## Sc1 Zn1 Zr4 [C2/c]
r2SCAN results
states at the Fermi level: 1.00 per eV per atom

## Cu2 Ga2 Ni2 Pt1 [C2/m]
r2SCAN results
states at the Fermi level: 0.46 per eV per atom

## Ag3 Ca2 Ga4 Sn1 [P$\bar{4}$m2]
r2SCAN results
states at the Fermi level: 0.36 per eV per atom

## Al1 Fe1 Ni3 [C2/m]
r2SCAN results
states at the Fermi level: 0.78 per eV per atom

## Ca1 Mn4 Si4 Zr1 [P4/mmm]
r2SCAN results
states at the Fermi level: 0.36 per eV per atom

## Cr5 Fe1 Ta6 [Immm]
r2SCAN results
states at the Fermi level: 0.64 per eV per atom

## Hf1 Mg2 N4 Ta1 [P2/m]
r2SCAN results
states at the Fermi level: 0.20 per eV per atom

## Mn24 Ta5 [I$\bar{4}$3m]
r2SCAN results
states at the Fermi level: 0.73 per eV per atom

## Ir1 Sn2 Y2 [C2/m]
r2SCAN results
states at the Fermi level: 0.44 per eV per atom

## Cl1 I2 Ru1 [Amm2]
r²SCAN+rVV10 results
states at the Fermi level: 0.11 per eV per atom

## Ir1 Y2 [Pnma]
r2SCAN results
states at the Fermi level: 1.00 per eV per atom

## Hf1 Nb1 P1 [Pnma]
r2SCAN results
states at the Fermi level: 0.45 per eV per atom

## Al5 La4 Sr1 [P4/mmm]
r2SCAN results
states at the Fermi level: 0.47 per eV per atom

## As4 Ba2 Pd3 Rh1 [P$\bar{4}$m2]
r2SCAN results
states at the Fermi level: 0.57 per eV per atom

## BaAu11Ga [C2/m]
r2SCAN results
states at the Fermi level: 0.26 per eV per atom

## Cs2 Pa2 Se6 U1 [C2/m]
r²SCAN+rVV10 results
states at the Fermi level: 0.27 per eV per atom

## Ba3Au2Al4 [C2/m]
r2SCAN results
states at the Fermi level: 0.62 per eV per atom

## As1 Au1 Mn1 O1 [P4/nmm]
r2SCAN results
states at the Fermi level: 0.40 per eV per atom

## LaAl2Ge2 [I4/mmm]
r2SCAN results
states at the Fermi level: 0.38 per eV per atom

## Ag1 Cu2 La1 [R$\bar{3}$m]
r2SCAN results
states at the Fermi level: 0.66 per eV per atom

## Mn1 Ni4 Pt4 [I4/mmm]
r2SCAN results
states at the Fermi level: 0.73 per eV per atom

## Ca1 Hf1 Ir2 Ta1 [I$\bar{4}$m2]
r2SCAN results
states at the Fermi level: 0.56 per eV per atom

## Hf2 P4 Sc1 Zr1 [P2/m]
r2SCAN results
states at the Fermi level: 0.38 per eV per atom

## As2 La1 Pd4 [P4$_{2}$/mnm]
r2SCAN results
states at the Fermi level: 0.60 per eV per atom